Calculations on La₂NiSi (lanthanum nickel silicide) (R3m) with LDA yield a cell volume per atom of 21.9 Å^3/atom. Calculations on CaZn5Te6 (P-31m) with PBEsol yield a DOS within ~0.4 eV of E_F of 0.335 states/eV per atom. Calculations on Rb2TlKH4 (Cmmm) with HSE06 yield a theoretical E_gap of 2.06 eV. With HSE06, we obtain for Rb₂PdHg₂Cl₈ (rubidium palladium mercury chloride) (C2/m) (+2.25% shear strain between [010] and [001]) a theoretical E_gap of 3.37 eV.